Hf2 S6 Zr1 (C2/m) (+3% (001) biaxial strain) was studied in PET-OMat-S+D3(BJ) (machine-learned potential), where its ΔE vs. the undeformed cell equals 18.84 meV/atom and its mean in-plane normal stress in the tension-positive convention equals 4.487 GPa.

Be1 Si1 Zr1 (P63/mmc) (-1.5% (10-10) biaxial strain) was studied in revTPSS, where its ΔE vs. the undeformed cell equals 6.250 meV/atom and its mean in-plane normal stress in the tension-positive convention equals -4.970 GPa.

Within CHGNet 0.3.0 (machine-learned potential), FeSn2 (Fmmm) (+2% uniaxial strain along [001], other dimensions held) is found to have a ΔE vs. the undeformed cell of 3.099 meV/atom and a σ_uniaxial (tensile > 0) of 2.281 GPa.

Within PBE, Ga1 N4 Sc2 Y1 (P4/mmm) (-0.75% (001) biaxial strain) is found to have a ΔE vs. the undeformed cell of 1.404 meV/atom and a mean in-plane normal stress in the tension-positive convention of -2.384 GPa.

Ga1 N2 Sc1 (P4/mmm) (+1.5% (001) biaxial strain) was studied in PBEsol, where its ΔE vs. the undeformed cell equals 5.107 meV/atom and its mean in-plane normal stress in the tension-positive convention equals 5.358 GPa.

Within PET-OMAD-S (machine-learned potential), Ge2 Si5 Sn3 (R3m) (-3% (0001) biaxial strain) is found to have a ΔE vs. the undeformed cell of 15.07 meV/atom and a mean in-plane normal stress in the tension-positive convention of -3.256 GPa.

Within GFN1-xTB (tight binding), Al1 Ga3 P3 Sb1 (P3m1) (-1.5% (10-10) biaxial strain) is found to have a ΔE vs. the undeformed cell of 4.194 meV/atom and a mean in-plane normal stress in the tension-positive convention of -2.001 GPa.

Within PET-MAD-S 1.6 (machine-learned potential), Ge1 Li8 O8 Si1 (Amm2) (uniaxial strain ∥ [010]: -0.5%) is found to have a ΔE vs. the undeformed cell of 0.129 meV/atom and a σ_uniaxial (tensile > 0) of -0.884 GPa.

Within PET-MAD-S 1.6 (machine-learned potential), ScInYGaN4 (P2/m) (+1.6% uniaxial strain along [100]) is found to have a ΔE vs. the undeformed cell of 2.634 meV/atom and a σ_uniaxial (tensile > 0) of 4.294 GPa.

Within PET-OMat-S (machine-learned potential), Mn1 Rb2 Te2 (Ibam) (-2.25% (001) biaxial strain, out-of-plane dimension fixed) is found to have a ΔE vs. the undeformed cell of 5.049 meV/atom and a mean in-plane normal stress in the tension-positive convention of -0.946 GPa.

Al1 N2 Sc1 (P4/mmm) (+1.6% (100) biaxial strain) was studied in r2SCAN+D3(BJ), where its ΔE vs. the undeformed cell equals 8.785 meV/atom and its mean in-plane normal stress in the tension-positive convention equals 8.671 GPa.

Within MACE-MPA-0+D3(BJ) (machine-learned potential), Al1 In2 N6 Sc3 (C2/m) (-2.4% (001) biaxial strain) is found to have a ΔE vs. the undeformed cell of 16.86 meV/atom and a mean in-plane normal stress in the tension-positive convention of -10.50 GPa.

In2Ga3AsN4 (P1) (+1.6% uniaxial strain along [001]) was studied in GFN1-xTB (tight binding), where its ΔE vs. the undeformed cell equals 1.294 meV/atom and its σ_uniaxial (tensile > 0) equals 1.648 GPa.

Al1 Ga2 In1 Sb4 (R3m) (uniaxial strain ∥ [0001]: +1.5%) was studied in SevenNet-0 (machine-learned potential), where its ΔE vs. the undeformed cell equals 0.981 meV/atom and its σ_uniaxial (tensile > 0) equals 0.660 GPa.

Within MACE-MPA-0 (machine-learned potential), Hf1 Mo2 N6 W3 (P-3m1) (+2% (0001) biaxial strain, out-of-plane dimension fixed) is found to have a ΔE vs. the undeformed cell of 20.17 meV/atom and a mean in-plane normal stress in the tension-positive convention of 14.46 GPa.

Within rev-vdW-DF2, Bi2 Cd2 Te5 (P-3m1) (uniaxial strain ∥ [1-100]: -0.75%) is found to have a ΔE vs. the undeformed cell of 0.240 meV/atom and a σ_uniaxial (tensile > 0) of -0.255 GPa.

Within r2SCAN, Al1 Ga5 Sb6 (P3m1) (-0.75% (11-20) biaxial strain) is found to have a ΔE vs. the undeformed cell of 1.391 meV/atom and a mean in-plane normal stress in the tension-positive convention of -0.945 GPa.

A 2D sheet of Mo2 S1 Se3 (uniaxial strain ε_xx = -3%, x ∥ shortest lattice vector) was studied in PBE, where its ΔE vs. the undeformed cell equals 10.32 meV/atom and its 2D uniaxial stress σ (positive in tension) equals -3.656 N/m.

Ba1 Mg1 Na2 O8 P2 (P-3) (-1.5% (0001) biaxial strain) was studied in PET-MAD-S 1.6 (machine-learned potential), where its ΔE vs. the undeformed cell equals 3.708 meV/atom and its mean in-plane normal stress in the tension-positive convention equals -3.362 GPa.

Within LDA, Mg1 N2 Si1 (R3m) (+3% (0001) biaxial strain, out-of-plane dimension fixed) is found to have a ΔE vs. the undeformed cell of 24.08 meV/atom and a mean in-plane normal stress in the tension-positive convention of 11.52 GPa.

As4 In6 P1 Sb1 (P3m1) (uniaxial strain ∥ [0001]: +1.2%) was studied in PET-OMat-S (machine-learned potential), where its ΔE vs. the undeformed cell equals 1.012 meV/atom and its σ_uniaxial (tensile > 0) equals 0.914 GPa.

Al1 Ga1 In1 O6 Sc1 (Cm) (+2.4% (001) biaxial strain) was studied in MACE-MPA-0 (machine-learned potential), where its ΔE vs. the undeformed cell equals 11.95 meV/atom and its mean in-plane normal stress in the tension-positive convention equals 6.300 GPa.

V1 W3 (Cmmm) (+1% (001) biaxial strain, out-of-plane dimension fixed) was studied in PET-MAD-S 1.6 (machine-learned potential), where its ΔE vs. the undeformed cell equals 4.834 meV/atom and its mean in-plane normal stress in the tension-positive convention equals 4.963 GPa.

Within PBE, Sn3PtS8 (R-3m) (+1.6% biaxial strain in the (0001) plane) is found to have a ΔE vs. the undeformed cell of 2.778 meV/atom and a mean in-plane normal stress in the tension-positive convention of 1.282 GPa.